Calculated properties

optB88-vdW//rev-vdW-DF2 predicts that the reaction HN(CH3)2* → CH3NHCH2* + H* on Al/Co-terminated CoAl(110) (remark: not checked against measurements) has a reaction energy for separately adsorbed reactants and products of -0.24 eV.

r2SCAN on r2SCAN+rVV10 geometries gives reacted SiCl4 (split into Cl3Si (on Al and N) and Cl (on Al)) on bare (10-10) face of AlN (coverage 1.08 per nm²) (remark: other products may be lower) a change in the vacuum energy level from the adsorbate-free to the adsorbate-covered surface of 0.46 eV.